At the PET-OMat-S (machine-learned potential) level, FeZnSb (P4/nmm, #129) (on the lattice of CuFeSb) shows a lowest ω_opt(Γ) (< 0 if imaginary) of 91.79 1/cm.

According to SCAN0, CdZn2Se3 (P3m1) has a computed minimum direct energy gap of 2.750 eV.